SiP2O7 (P21/c): theory against experiment

Density: calculated: PBEsol 3.539 g/cm³; r²SCAN 3.56 g/cm³; derived from the RPA on the volume (on r2SCAN's orbitals) 3.562 g/cm³; r2SCAN+rVV10 3.59 g/cm³ | lab: 3.046 g/cm³ (AIII, monoclinic, single crystal, X-ray density, X-ray diffraction)